| Compound | Case | Functional | Remark | Result |
|---|---|---|---|---|
| single In atom on free-standing monolayer 1H-MoS2 with one S of the top layer substituted by O | adsorbed from below | r2SCAN+rVV10 | - | q_Bader(In) 0.73 e; nearest-neighbour In–S distance 2.87 angstrom |
| hydroxylated α-Al2O3(0001) termination with 15.3 μ-OH/nm² | surface O atom (bonded to Al, and to Mo of the adsorbate; 0.5 Å above the adsorbate-free surface's top heavy atom) beside the adsorbed product of the step O-MoCl4* + H2O → O-MoCl3(OH)* + HCl (earlier: MoCl5 binds at O-H and loses Cl as HCl), surface coverage 0.73 nm⁻² | HSE06 ΔSCF on r2SCAN+rVV10 geometries | its lab check passed, but had no case like this; the product may have lower forms | O 1s core-level binding energy (CLBE, from the surface's pre-adsorption vacuum level, aligned to one measured peak) 535.83 eV; binding energy offset of the oxygen 1s photoemission peak from the substrate's own peak 1.67 eV |
| rutile TiO2 with 1 Ti replaced by In and 1 by P in a supercell of 8 formula units | most stable configuration found, cell and ions fully relaxed, Cm symmetry | r2SCAN+rVV10 | not checked against measurements | ECN of P 4.9; maximum phosphorus offset with respect to its site in the ideal structure 0.38 angstrom; mean bond distance around In 2.119 angstrom; minimum bond length around In 2.096 angstrom; ECN of In 6; maximum indium offset with respect to its site in the ideal structure 0.09 angstrom |
| gaseous Ir(nacnac)3 | nacnac: N,N'-dimethyl-2,4-pentanediiminato | PBE0-D3(BJ) | - | Ir-N bond length (central atom to ligand) 2.062 angstrom; central Ir atomic charge from intrinsic atomic orbitals 1.03 e; q(Ir) of the central atom from Bader analysis 1.35 e |